PBE0-1/3 gives Re substituting for Zn in ilmenite-type ZnGeO3 [R-3] (1 in 8) (remark: doubtful) a theoretical widest gap near the Fermi level of 3.414 eV.
GGA-PBEsol predicts that a neutral In-on-As antisite defect (site 1 of 4) in InGa₅P₂As₄ [Cm, monoclinic] (36-atom supercell, elemental reference states) (remark: doubtful) has a formation energy of 2.10 eV.
HSE06 hybrid DFT predicts that sinoite (Si₂N₂O) has a theoretical widest gap near the Fermi level of 6.645 eV and a theoretical gap between filled and empty levels of 6.645 eV.
r2SCAN meta-GGA gives a neutral Al-on-Ti antisite in ScTiAl6 [P4/mmm] (64-atom cell) a density of states within about 0.4 eV of the Fermi level of 0.387 states/eV per atom.
PET-OMat-S (machine-learned potential) predicts that VNi₆Ge₆ [P6/mmm, hexagonal] has an elastic constant C44 of 64.33 GPa, a Poisson's ratio (Hill average) of 0.330, a longitudinal speed of sound in a polycrystal of 5.192 km/s, a transverse speed of sound in a polycrystal of 2.615 km/s and an elastic Debye temperature of 369.5 K.
r2SCANh gives Al₂In₂PAsSb₂ [Amm2, orthorhombic] an energy of mixing from Al4PAsSb2 and In4PAsSb2 in the Amm2 structure of 10.02 meV/atom.
r2SCAN meta-GGA gives an Al substitutional on Ga in Pd₅GaP [P4/mmm, tetragonal] (1 of 4 replaced) a density of states within about 0.4 eV of the Fermi level of 0.174 states/eV per atom.
r2SCAN meta-GGA predicts that Co substituting for Ir in Mg6IrBi2 [P31m] (1 in 6) (remark: doubtful) has a net spin moment of the cell of 0.654 μB.
HSE06 hybrid DFT gives the (10-11) surface of Pt2NiSi4 [R-3m] (9.7 Å film) a work function of 4.85 eV.
r2SCAN meta-GGA predicts that the (101̄0) face of KFeMo₂O₈ [P3̄m1, trigonal] (4.9 Å thick) has a surface energy of 1.99 J/m2.
HSE06 hybrid DFT predicts that the (110) surface of Sc2FePt [P4/mmm] (11.2 Å film) (remark: doubtful: it includes the strain energy of another functional's geometry) has a surface energy of 0.78 J/m2.
SOGGA predicts that the (110) face of Ba₂MgSeO₆ [Fm3̄m, cubic] (11.2 Å thick) has a theoretical band gap of 1.04 eV.
r2SCAN meta-GGA gives HfNbRh₆ [P4/mmm, tetragonal] a density of states within about 0.4 eV of the Fermi level of 0.691 states/eV per atom and an energy of mixing from NbRh3 and HfRh3 in the Pm-3m structure of -10.84 meV/atom.
DFT-LDA predicts that a F substitutional on O in Cs₃PtO₄ [I4/mmm, tetragonal] (1 of 16 replaced) (remark: doubtful: it includes the strain energy of another functional's geometry) has a substitution energy of -2.28 eV.
GGA-PBEsol predicts that a neutral Ir vacancy in ScIrBi [F4̄3m, cubic] (24-atom supercell) has a density of states within about 0.4 eV of the Fermi level of 0.775 states/eV per atom.
MACE-MPA-0+D3(BJ) (machine-learned potential) predicts that Sn3S4Se2 [R3] has a shear modulus (Hill average) of 22.58 GPa, a Young's modulus (Hill average) of 56.00 GPa, an elastic constant C11 of 122.4 GPa, an elastic constant C12 of 41.78 GPa, an elastic constant C13 of 9.92 GPa and an elastic constant C33 of 32.81 GPa.
r2SCAN meta-GGA gives a (110) film of Ta3Nb4Rh (about 9 Å thick, with V for the outermost Nb) a density of states within about 0.2 eV of the Fermi level of 0.880 states/eV per atom, a spin polarisation near the Fermi level of -2.49 % and a largest spin moment on one atom of 2.140 μB.
HSE06 hybrid DFT gives the (001) face of PdAu₃Sn₆ [P2₁/c, monoclinic] (4.8 Å thick) a work function of 4.51 eV.
DFT-LDA predicts that a Zn substitutional on Pt in Mg₄IrPtAl₂ [P6̄m2, hexagonal] (1 of 4 replaced) (remark: doubtful) has a density of states within about 0.4 eV of the Fermi level of 0.337 states/eV per atom.
r2SCAN meta-GGA predicts that substitutional Ag in Mo (1 of 32 replaced) (remark: doubtful) has a substitution energy of 1.88 eV.
PET-OMAD-S (machine-learned potential) gives KNaCd₂Sb₂ [P3̄m1, trigonal] (remark: without LO-TO splitting) a highest zone-center phonon frequency of 177 cm-1.
MS2 gives a sheet of LiScI4 [C2/m] (2 layers) an ionization energy of 6.36 eV.
PET-OMat-S (machine-learned potential) gives Rh substituting for In in hexagonal InGaO3 [P63/mmc] (1 in 6) a substitution energy of 2.23 eV.
optB88-vdW gives rock-salt ScP [Fm-3m] a density of states within about 0.4 eV of the Fermi level of 0.130 states/eV per atom.